{"compound": "BaLa₄Cu₄FeO₁₃", "space_group": "P4/m", "method": "r2SCAN+U, harmonic", "r2SCAN+U frequency of the lowest cell-doubling zone-boundary phonon (imaginary modes listed as negative) [cm⁻¹]": -482, "r2SCAN+U wavenumber of the highest optical mode at Γ excluding the non-analytical term [cm⁻¹]": 660, "r2SCAN+U most negative phonon frequency (0 if no imaginary modes) [cm⁻¹]": -482, "minimum Γ-point optical phonon frequency using r2SCAN with a Hubbard U correction (imaginary modes negative) [cm⁻¹]": 53, "phonon ω_max (r2SCAN+U) [cm⁻¹]": 707}
{"compound": "Ag₃AsSe₄", "space_group": "Pmn2₁", "method": "r2SCAN+rVV10", "average volume per atom [A^3/atom]": 24.6}
{"compound": "AgHgAsO₄(110) surface", "space_group": "Cmcm", "method": "r2SCAN", "remark": "perhaps lowered by a distortion", "specific surface energy [J/m²]": 0.38}
{"compound": "Cu₂InGaTeS₃", "space_group": "P1", "method": "HSE06", "theoretical electronic band gap [eV]": 1.39}
{"compound": "sulvanite-type copper niobium sulfide", "system": "bands: hse06, direction: fastest, kelvin: 600, field: 100, length: 50, screening: 0.0409", "method": "ensemble Monte Carlo (on r2SCAN's valleys corrected by HSE06, with an input set by hand)", "remark": "with an input chosen by hand, still rising where the simulation ends", "peak drift velocity vp of electrons at 600 K [10⁷ cm/s]": 0.37}
{"compound": "Ca2ScNbO6", "space_group": "P21/c", "method": "r2SCAN", "max. principal κL (300 K, BTE, r2SCAN) [W/m-K]": 5.24}
{"compound": "Ni₂Ga₂Si", "space_group": "P3̄m1", "method": "Meep, on r2SCAN", "contrast for dense lines and spaces on the mask [%]": 92.9, "best focus (BF) difference between two pitches on the photomask [nm]": 8.3}
{"compound": "Tb₂RhIr(331) surface", "space_group": "Fm3̄m", "method": "r2SCAN", "specific surface energy [J/m²]": 1.52}